{"formula": "W2TiSe2S4", "sg": "P3m1", "xc": "r²SCAN+rVV10", "minimum tungsten–sulfur bond distance d_min [Å]": 2.43, "minimum titanium–selenium bond distance d_min [Å]": 2.51}
{"formula": "C21H17ClFN3O2", "sg": "P1", "xc": "r²SCAN+rVV10", "Bader partial charge averaged over C sites [e]": 0.23, "Bader partial charge averaged over H sites [e]": 0.08, "Bader partial charge averaged over O sites [e]": -1.22, "Bader partial charge averaged over N sites [e]": -0.95, "Bader partial charge averaged over Cl sites [e]": -0.25, "Bader partial charge averaged over F sites [e]": -0.69}
{"formula": "SnTi5Si2", "sg": "I4/mcm", "xc": "r2SCAN meta-GGA", "mean Bader basin volume V_Bader of Ti [Å^3]": 12.4, "mean Bader basin volume V_Bader of Sn [Å^3]": 28.8, "mean Bader basin volume V_Bader of Si [Å^3]": 21.1}
{"formula": "Al4GaW", "sg": "P6322", "xc": "r2SCAN meta-GGA", "mean imaginary part of the interband dielectric function from 800 to 2500 nm": 22}
{"formula": "ZnBaOSe", "sg": "P3m1", "xc": "r2SCAN meta-GGA", "Ba 5p electron count per atom (filled states)": 5.8, "DOS-weighted average of E − E_VBM over occupied Ba 5p states [eV]": -11.00, "Zn 3d electron count per atom (filled states)": 10, "DOS-weighted average of E − E_VBM over occupied Zn 3d states [eV]": -5.68, "O 2p electron count per atom (filled states)": 5.4, "DOS-weighted average of E − E_VBM over occupied O 2p states [eV]": -1.42}
{"formula": "SnAg2BaTeS3", "sg": "P1", "xc": "r²SCAN+rVV10", "DOS-weighted average of E − E_VBM over occupied S 3p states [eV]": -3.47}
{"formula": "Zr2AmF12", "sg": "C2/m", "xc": "r2SCAN meta-GGA", "Am atomic magnetic moment μ(Am) [μB]": 4.57}
{"formula": "Zn2AuCu2PtTi2", "sg": "P-4m2", "xc": "r2SCAN meta-GGA", "cell volume per atom [Å³ per atom]": 14}